Simulation summary

Q: What does r2SCAN meta-GGA give for monoclinic Al7P6Sb (Cm) (at 0.5 GPa) (remark: doubtful)?
A: The electron effective mass is 0.33 m₀.